| compound | symmetry | method | remark | result |
|---|---|---|---|---|
| sillenite-type Bi₁₂TiO₂₀ | - | r2SCAN shifted to the HSE06 gap with spin–orbit coupling | - | photon energy hν at the 10 per micron onset of direct absorption 3.72 eV; α_dir(589 nm) 0.00 per μm; limiting efficiency of a 0.5-micrometre-thick solar cell based on the direct absorption spectrum 1.1 % |
| tetragonal RhCu₂Zn₅ | I4/mmm | r2SCAN | - | interband part of Im ε(ω) at a photon energy of 0.5 eV 58; interband part of Im ε(ω) at a photon energy of 0.75 eV 56; interband part of Im ε(ω) at a photon energy of 1 eV 32; interband part of Im ε(ω) at a photon energy of 1.25 eV 22; interband part of Im ε(ω) at a photon energy of 1.5 eV 20; interband part of Im ε(ω) at a photon energy of 2 eV 10 |
| monoclinic K₂HoScTe₄ | P2/m | r2SCAN+rVV10 shifted to the HSE06 gap | 4f levels left out | calculated energy difference ΔE (absorption onset minus band gap) 0.62 eV; photon energy hν at the 10 per micron onset of direct absorption 2.54 eV; α_dir(589 nm) 0.47 per μm; limiting efficiency of a 0.5-micrometre-thick solar cell based on the direct absorption spectrum 14.8 % |
| hexagonal Zr₆In₂Al | P-62m | r2SCAN | - | wavelength of the dip in R(λ) 530 nm; minimum reflectance of the dip 40 % |